Q: What does r2SCAN+D3(BJ) give for P2S3 (space group Pnma)?
A: The volume is 20 Å³/atom.

Q: What does r²SCAN give for rhombohedral Zn3Al5 (space group R-3m)?
A: The calculated density is 4.438 g/cm³, the avg. NN distance rNN is 2.767 Å, the cell length a is 5.659 Å, the lattice constant c is 13.40 Å and the Al–neighbour distance averaged over the 6 closest atoms is 2.767 Å.